Calculated properties

Q: What does r²SCAN give for Ba3Bi2RuO9 in P-1?
A: The ΔE to next VB (same spin) is 0.29 eV.